wurtzite GaN [P63mc, No. 186], complex formed by an Al substitutional on Ga and a Fe substitutional on Ga (AlGa–FeGa), charge 0, spin 5/2, about C1 symmetry, nucleus: Ga with 4 N at 1.94 to 1.96 Å, 3.17 Å from the atom with the most spin
functional: DFT-HSE06
remark: the isotropic part lacks core polarization
⁶⁹Ga isotropic hyperfine coupling: 6.12 MHz
⁶⁹Ga anisotropic hyperfine parameter b (A∥ = a + 2b): 0.94 MHz